DFT results

We ran r2SCAN on Pd4CuIn5 in P3m1 (on the lattice of Ag4CuIn5) (remark: doubtful: a control may not isolate what it is meant to, or may not be quite as described) and found that its electronic density of states near the Fermi level (within about 0.2 eV) is 0.445 states/eV per atom.
We ran HSE06 on Cr4TiC5 in R-3m, no. 166 and found that its electronic density of states near the Fermi level (within about 0.2 eV) is 0.188 states/eV per atom, its DOS spin polarization near EF is 59.47 % and its largest single-site spin moment (m_max) is 2.262 μ_B.
We ran r2SCAN on Nb2BiO6 in C2/m, no. 12 and found that its electronic density of states near the Fermi level (within about 0.2 eV) is 0.423 states/eV per atom.
When TaTiCo2 in P4/mmm, no. 123 (-4.5% uniaxial strain along [001], other dimensions held) is calculated with PBEsol, the electronic density of states near the Fermi level (within about 0.2 eV) is 1.236 states/eV per atom, the average vF is 3.330 10⁵ m/s, the energy difference ΔE with respect to the unstrained lattice is 22.50 meV atom⁻¹ and the σ (uniaxial, tension positive) is -13.02 GPa.